r2SCAN+rVV10 predicts that rock-salt indium antimonide (space group Fm-3m) has a magnetic moment per atom of 0.0 μB per atom.
r2SCAN predicts that LiNbB4 (space group P6/mmm) has a r2SCAN square-wire resistivity ρ (w = 8 nm, T = 300 K) of 31.4 μΩ-cm.
r2SCAN predicts that In2Mo6Se7 (space group R3) has a ΔH_f of -0.5 eV atom⁻¹.
r2SCAN+rVV10 predicts that RbKAu2 (space group Fm-3m) has a computed electronic band gap of 0.0 eV.
r2SCAN gives Mg3Ga2N4 (space group P-3m1) a magnetic moment per atom of 0.0 μB per atom.
r2SCAN gives rhombohedral pyrochlore La3Zn2Sb3O14 a volume of 13 A^3/atom.
r2SCAN gives Ti6MoGe (space group I4/mmm) a ρ of 5.76 g/cm^3, a cohesion energy of 4.89 eV atom⁻¹ and a total DOS at the Fermi energy of 0.743 per eV per atom.
r2SCAN+rVV10 gives Cs2AgNbTe4 (space group Fddd) (remark: without LO-TO splitting) a highest phonon wavenumber at q = 0 (without LO–TO splitting) of 263 cm⁻¹.